compound & case & theory & remark & built-in voltage (top electron barrier minus bottom, at zero displacement field) [V] \\
\hline
(001)-oriented polar orthorhombic Hf$_{0.5}$Zr$_{0.5}$O$_2$ (space group Pca2_1) between short-circuited (110)-oriented tungsten electrodes & 8 cation planes thick, ordered alloy, bcc W strained to fit the film, abrupt single-domain model, polarization counted from cubic fluorite, with 1/2 O removed and 1/2 F added for each outermost cation at its top interface & LDA on r2SCAN+rVV10 geometries & not checked against measurements; such voltages were far off in lab checks, mostly with the wrong sign & -0.19 \\
(001)-oriented polar orthorhombic Hf$_{0.5}$Zr$_{0.5}$O$_2$ (space group Pca2_1) between short-circuited (110)-oriented molybdenum electrodes & 8 cation planes thick, ordered alloy, bcc Mo strained to fit the film, abrupt single-domain model, polarization counted from cubic fluorite, with 1/6 O removed for each outermost cation at its top interface & PBEsol on r2SCAN+rVV10 geometries & not checked against measurements; such voltages were far off in lab checks, mostly with the wrong sign & 0.06 \\
a shorted capacitor of polar (Pca21) Hf0.5Zr0.5O2 (111) between Ru(0001) electrodes & 6 cation planes thick, ordered alloy, hcp Ru strained to fit the film, abrupt single-domain model, polarization counted from cubic fluorite, with Nb in place of all the outermost cations and 1/2 O added for each outermost cation at its top interface & r2SCAN+rVV10 & not checked against measurements; such voltages were far off in lab checks, mostly with the wrong sign & -0.38 \\